## neptunium disilicide [I4_1/amd]
DFT (PBEsol) results
B0: 123 GPa
shear elastic modulus: 74 GPa
Young's modulus: 185 GPa

## C2 U1 W1 [Pnma]
DFT (PBE) results
ΔEf: -0.32 eV/atom